First-principles data

compound & space group & case & method & remark & result \\
\hline
V2Pt9Au & P4/mmm & Co substituting for Pt (site 4 of 4), 1 in 18 & PBEsol+DMFT & - & long-time d-shell moment in the paramagnet (maximum over sites) 1.308 μB; max. d-shell μ$_{inst}$ 1.973 μB \\
Cr$_{2}$TiZr$_{2}$N$_{5}$ & R3m & neutral Cr-site vacancy (VCr) (site 1 of 2), 40-atom simulation cell & PBEsol+DMFT & not the ground state & long-time d-shell moment in the paramagnet (maximum over sites) 2.216 μB; max. d-shell μ$_{inst}$ 2.623 μB \\
CsCl-type iron monosilicide & - & - & PBEsol+DMFT & - & long-time d-shell moment in the paramagnet (maximum over sites) 0.122 μB; max. d-shell μ$_{inst}$ 1.553 μB \\
CoNi$_{2}$B & Cmcm & - & PBEsol+DMFT & - & long-time d-shell moment in the paramagnet (maximum over sites) 0.597 μB; max. d-shell μ$_{inst}$ 1.523 μB; quasiparticle mass enhancement 1.833 \\
PtNi6Ge & P-6m2 & - & PBEsol+DMFT & - & long-time d-shell moment in the paramagnet (maximum over sites) 0.236 μB; max. d-shell μ$_{inst}$ 1.033 μB \\
MnGaAl & P4$_{2}$/mmc & neutral Mn-site vacancy (VMn), 24-atom simulation cell & PBEsol+DMFT & - & long-time d-shell moment in the paramagnet (maximum over sites) 2.083 μB; max. d-shell μ$_{inst}$ 2.643 μB \\
CoPt$_{2}$Ni & Pmm2 & (110)-oriented surface, film thickness 4.3 Å & PBEsol+DMFT & - & long-time d-shell moment in the paramagnet (maximum over sites) 1.685 μB; max. d-shell μ$_{inst}$ 1.971 μB; quasiparticle mass enhancement 3.124 \\
SrRu2SiP & I4mm & - & PBEsol+DMFT & - & long-time d-shell moment in the paramagnet (maximum over sites) 0.070 μB; max. d-shell μ$_{inst}$ 1.405 μB \\
Ti$_{3}$VO$_{8}$ & C222 & - & PBEsol+DMFT & - & long-time d-shell moment in the paramagnet (maximum over sites) 0.946 μB; max. d-shell μ$_{inst}$ 1.531 μB \\
CaFeIrP$_{2}$ & I$\bar{4}$m2 & neutral P-on-Fe antisite defect (PFe), 25-atom simulation cell & PBEsol+DMFT & - & long-time d-shell moment in the paramagnet (maximum over sites) 0.338 μB; max. d-shell μ$_{inst}$ 1.685 μB \\
Hf$_{2}$Zr$_{2}$VSe$_{10}$ & C2/m & - & PBEsol+DMFT & - & long-time d-shell moment in the paramagnet (maximum over sites) 1.380 μB; max. d-shell μ$_{inst}$ 2.083 μB; quasiparticle mass enhancement 2.302 \\
ScNiGa & Imma & - & PBEsol+DMFT & - & long-time d-shell moment in the paramagnet (maximum over sites) 0.041 μB; max. d-shell μ$_{inst}$ 1.020 μB; quasiparticle mass enhancement 1.115 \\
NbAu$_{2}$ & P6/mmm & Cd dopant on an Au site (CdAu), substitution level 1/18 & PBEsol+DMFT & - & long-time d-shell moment in the paramagnet (maximum over sites) 0.175 μB; max. d-shell μ$_{inst}$ 1.786 μB \\
Ti$_{2}$FeIr & Fm$\bar{3}$m & - & PBEsol+DMFT & - & long-time d-shell moment in the paramagnet (maximum over sites) 0.967 μB; max. d-shell μ$_{inst}$ 1.914 μB \\
TiTa$_{2}$Ge$_{2}$ & P4/mbm & - & PBEsol+DMFT & - & long-time d-shell moment in the paramagnet (maximum over sites) 0.097 μB; max. d-shell μ$_{inst}$ 1.601 μB; quasiparticle mass enhancement 1.083 \\
TiV$_{3}$ & Fm$\bar{3}$m & - & PBEsol+DMFT & - & long-time d-shell moment in the paramagnet (maximum over sites) 0.583 μB; max. d-shell μ$_{inst}$ 2.024 μB \\
Co5GaBC & Imm2 & - & PBEsol+DMFT & - & long-time d-shell moment in the paramagnet (maximum over sites) 0.761 μB; max. d-shell μ$_{inst}$ 1.585 μB; quasiparticle mass enhancement 1.772 \\
Zr$_{2}$Ir$_{2}$CoNiAl$_{2}$ & P$\bar{4}$m2 & - & PBEsol+DMFT & - & long-time d-shell moment in the paramagnet (maximum over sites) 0.796 μB; max. d-shell μ$_{inst}$ 1.554 μB \\
Fe$_{4}$NiAl$_{5}$ & P4/mmm & - & PBEsol+DMFT & - & long-time d-shell moment in the paramagnet (maximum over sites) 0.646 μB; max. d-shell μ$_{inst}$ 1.750 μB \\
LaMoO$_{4}$ & C2/c & (010)-oriented surface, film thickness 5.7 Å & PBEsol+DMFT & - & long-time d-shell moment in the paramagnet (maximum over sites) 0.836 μB; max. d-shell μ$_{inst}$ 1.639 μB \\
Ti$_{3}$AlN$_{2}$ & P6$_{3}$/mmc & Mo dopant on a Ti site (MoTi) (6-fold site), substitution level 1/24 & PBEsol+DMFT & - & long-time d-shell moment in the paramagnet (maximum over sites) 0.133 μB; max. d-shell μ$_{inst}$ 1.617 μB \\
Ru$_{2}$FeAl & R$\bar{3}$m & - & PBEsol+DMFT & - & long-time d-shell moment in the paramagnet (maximum over sites) 2.515 μB; max. d-shell μ$_{inst}$ 2.770 μB \\
La$_{2}$Co$_{2}$GeSi & P4mm & neutral Co-site vacancy (VCo), 24-atom simulation cell & PBEsol+DMFT & - & long-time d-shell moment in the paramagnet (maximum over sites) 0.413 μB; max. d-shell μ$_{inst}$ 1.449 μB \\
AuIn$_{2}$ & Fm$\bar{3}$m & vanadium dopant on an Au site, substitution level 1/8 & PBEsol+DMFT & - & long-time d-shell moment in the paramagnet (maximum over sites) 3.113 μB; max. d-shell μ$_{inst}$ 3.381 μB \\
Ni$_{2}$MnGa & I4/mmm & (100)-oriented surface, film thickness 5.6 Å & PBEsol+DMFT & - & long-time d-shell moment in the paramagnet (maximum over sites) 3.843 μB; max. d-shell μ$_{inst}$ 3.930 μB \\
PdAgF$_{4}$ & - & (100) thin film, ~11 Å slab cut parallel to the {110} planes of the tetragonal parent structure & PBEsol+DMFT & - & long-time d-shell moment in the paramagnet (maximum over sites) 1.598 μB; max. d-shell μ$_{inst}$ 1.725 μB \\
TiTaO$_{4}$ & P2/c & (001)-oriented surface, film thickness 5.0 Å & PBEsol+DMFT & - & long-time d-shell moment in the paramagnet (maximum over sites) 0.400 μB; max. d-shell μ$_{inst}$ 1.280 μB; quasiparticle mass enhancement 1.745 \\
FePt$_{4}$ & I4/m & (100)-oriented surface, film thickness 9.2 Å & PBEsol+DMFT & - & long-time d-shell moment in the paramagnet (maximum over sites) 2.983 μB; max. d-shell μ$_{inst}$ 3.103 μB \\
Co$_{3}$Ga & - & (100) thin film, thickness of about 7 Å, with substitution of the outermost Ga by In & PBEsol+DMFT & - & long-time d-shell moment in the paramagnet (maximum over sites) 1.232 μB; max. d-shell μ$_{inst}$ 1.733 μB; quasiparticle mass enhancement 2.697 \\
CaLa3Fe4O12 & Pm & - & PBEsol+DMFT & - & long-time d-shell moment in the paramagnet (maximum over sites) 4.416 μB; max. d-shell μ$_{inst}$ 4.482 μB \\
TaCo$_{4}$Ag & F$\bar{4}$3m & - & PBEsol+DMFT & - & long-time d-shell moment in the paramagnet (maximum over sites) 0.416 μB; max. d-shell μ$_{inst}$ 1.489 μB \\
BaTiH$_{4}$ & R$\bar{3}$m & neutral Ba-site vacancy (VBa), 42-atom simulation cell & PBEsol+DMFT & doubtful: the cells may differ in a second way, such as a distortion that only some of them made, so their differences needn't come from the stated change & long-time d-shell moment in the paramagnet (maximum over sites) 0.078 μB; max. d-shell μ$_{inst}$ 1.633 μB \\